DFT results

Task: estimate the GFN1-xTB (tight binding) result for rhombohedral Bi2Te3 [R-3m, rhombohedral] (-1% equibiaxial strain in (0001)).
Answer: strain-induced change in total energy 0.800 meV per atom and avg. in-plane stress (+ = tension) -0.424 GPa

Task: estimate the PBE+D3(BJ) result for trigonal ordered Hf0.5Zr0.5SSe [P-3m1, trigonal] ([1-100] axis strained uniaxially by +2%).
Answer: strain-induced change in total energy 3.330 meV per atom and uniaxial stress (tension positive) 2.366 GPa

Task: estimate the PET-OMAD-S (machine-learned potential) result for tetragonal ordered Sn0.25Ge0.75 [P-4m2, tetragonal] (+1% equibiaxial strain in (100)).
Answer: strain-induced change in total energy 1.641 meV per atom and avg. in-plane stress (+ = tension) 1.035 GPa

Task: estimate the r2SCAN+SOC result for tetragonal YInF6 [P4/mmm, tetragonal] (-0.75% equibiaxial strain in (110)).
Answer: strain-induced change in total energy 0.961 meV per atom and avg. in-plane stress (+ = tension) -1.058 GPa

Q: What does DFT-PBEsol give for orthorhombic ordered BaZr0.5Ti0.5O3 [Pmm2, orthorhombic] ([100] axis strained uniaxially by +1.6%)?
A: The strain-induced change in total energy is 2.643 meV per atom and the uniaxial stress (tension positive) is 3.928 GPa.

Q: What does PW91 give for cubic ordered Zn0.25Cd0.75O [P-43m, cubic] ([001] axis strained uniaxially by +2.25%)?
A: The strain-induced change in total energy is 0.778 meV per atom and the uniaxial stress (tension positive) is 0.771 GPa.

Task: estimate the PET-OMat-S (machine-learned potential) result for orthorhombic TaWMo2P4 [Pmm2, orthorhombic] (-1.6% equibiaxial strain in (001)).
Answer: strain-induced change in total energy 10.91 meV per atom and avg. in-plane stress (+ = tension) -7.508 GPa

Task: estimate the DFT (LDA) result for trigonal PbSi7C8 [P3m1, trigonal] ([0001] axis strained uniaxially by +1.5%).
Answer: strain-induced change in total energy 3.685 meV per atom and uniaxial stress (tension positive) 7.253 GPa

Q: What does LAK give for trigonal ordered HgS0.5Se0.5 [P3m1, trigonal] (-2.4% equibiaxial strain in (0001))?
A: The strain-induced change in total energy is 8.627 meV per atom and the avg. in-plane stress (+ = tension) is -1.901 GPa.

Q: What does PET-OMat-S (machine-learned potential) give for tetragonal RuNiGe2 [P4/mmm, tetragonal] (+1.8% shear deformation between [110] and [001])?
A: The strain-induced change in total energy is 0.397 meV per atom and the σ_shear is 0.492 GPa.

Q: What does DFT-PBEsol give for tetragonal perovskite BaTiO3 (+1.5% biaxial strain in (100), no Poisson relaxation)?
A: The strain-induced change in total energy is 4.756 meV per atom and the avg. in-plane stress (+ = tension) is 4.252 GPa.

Q: What does PET-OMat-S (machine-learned potential) give for orthorhombic TiVGe4 [F222, orthorhombic] ([010] axis strained uniaxially by +2%)?
A: The strain-induced change in total energy is 3.644 meV per atom and the uniaxial stress (tension positive) is 3.674 GPa.

Q: What does DFT-PBEsol give for rhombohedral Cu6Hg3As4S12 [R3, rhombohedral] ([0001] axis strained uniaxially by -1.5%)?
A: The strain-induced change in total energy is 1.191 meV per atom and the uniaxial stress (tension positive) is -1.270 GPa.

Task: estimate the PET-MAD-S 1.6 (machine-learned potential) result for CaAgAs [P-62m] (+1.6% biaxial strain in the (0001) plane, other dimensions held).
Answer: strain-induced change in total energy 4.761 meV per atom and avg. in-plane stress (+ = tension) 2.136 GPa

Q: What does PET-OMat-S (machine-learned potential) give for rhombohedral Ti2SiN [R-3m, rhombohedral] (+2.25% equibiaxial strain in (11-20))?
A: The strain-induced change in total energy is 9.741 meV per atom and the avg. in-plane stress (+ = tension) is 5.533 GPa.

Task: estimate the MACE-MPA-0 (machine-learned potential) result for tetragonal LaAlO3 [I4/mcm, tetragonal] (+1.5% shear deformation between [110] and [001]).
Answer: strain-induced change in total energy -0.246 meV per atom and σ_shear 1.481 GPa